DFT results

crystal; system; theory; remark; reaction energy from the separated reactants to the adsorbed products [eV]
amorphous HfO2 with 6.7 OH per 100 Å² of surface; reaction Hf(NEtMe)4 → Hf(NEtMe)3* + NEtMe* (Hf(NEtMe)4 = tetrakis(ethylmethylamido)hafnium), surface cell area 1.19 nm²; HSE06-D3(BJ)//r2SCAN+rVV10; "not checked against measurements; one patch of a glass that a learned potential made"; -1.05